Calculated properties

F on C's site next to a vacancy of Si in 4H-SiC (P63mc) (4H polytype, charge +2, spin 3/2, on the hexagonal site of Si and the quasi-cubic site of C, about Cs symmetry, nucleus: C with 4 Si at 1.87 to 1.90 Å, 2.91 Å from the atom with the most spin, mean of 2 alike) was studied in DFT-HSE06 (remark: a state with opposed spins is lower; not HSE06's ground state), where its isotropic ¹³C hyperfine coupling a equals 6.43 MHz, its axial ¹³C hyperfine coupling b (A∥ = a + 2b) equals 1.62 MHz, its net spin on the atom (in its Voronoi cell) equals 0.044 electrons, its net s spin on the atom (in its PAW sphere) equals 0.003 electrons and its net p spin on the atom (in its PAW sphere) equals 0.025 electrons.